DFT results

Within VASP (PBEsol with hybrid band edges), CuInSe2 doped to 10^18 cm⁻³ with cadmium and prepared at a growth temperature of 600 °C, a copper share of 1 and an anion share of 1 (remark: a lower limit) is found to have a common logarithm of the solubility per cubic centimeter of 21.50.